Compound, Case, Method, Remark, Smallest-magnitude principal value of the ¹³⁹La hyperfine tensor [MHz], Lanthanum-139 principal hyperfine constant A2 (second largest in magnitude) [MHz], Largest-magnitude principal value of the ¹³⁹La hyperfine tensor [MHz]
hexagonal lanthanum sesquioxide, "Zr–vacancy complex (ZrLa–VO), charge 0, spin 1/2, on the O site with 4 La at a mean 2.39 Å, about Cs symmetry, nucleus: La with 7 O at 2.36 to 2.69 Å, 5.85 Å from the atom with the most spin", HSE, "hardly checked against measurements for such a metal; this charge is never the stable one; the orbital term is left out, and may be large; the isotropic part lacks core polarization", 6.94, 7.44, 10.9